Simulation summary

## interstitial O$_{2}$ in a-InGaZnO$_{4}$ (cooling rate 3 K/ps), void-edge site that at charge 0 holds triplet O$_{2}$ bound end-on to In, O–In = 2.58 Å, distal O not bonded to a metal
DD-PBE0 results
remark: a learned potential made the glass; not checked against measurements, and a related check on crystals missed; one site in one model
defect correlation energy U_eff: 0.29 eV